DFT results

* TiCo2CuAlGa in Amm2, no. 38: mBEEF (remark: doubtful: it includes the strain energy of another functional's geometry) total energy with respect to the Pmm2 configuration with 50% unlike-atom pairs 4.678 meV per atom
* Ba4ZnAg2Al in Pmm2, Pmm2 order with 0% unlike pairs: optPBE-vdW (remark: doubtful: it includes the strain energy of another functional's geometry) total energy with respect to the Pmm2 configuration with 50% unlike-atom pairs -10.22 meV per atom